DFT results

Q: What does r2SCAN+rVV10 give for HBr on the fluorinated (111) surface of bixbyite In2O3 carrying 10.1 F atoms per nm² (0.56 intact molecules per nm²) (remark: one of several forms of this termination; at best metastable, as a reacted form is lower in r2SCAN+rVV10)?
A: The shortest Br-In bond length between adsorbate and surface is 2.89 Å and the maximum adsorption-induced Br–H bond length change is 0.014 Å.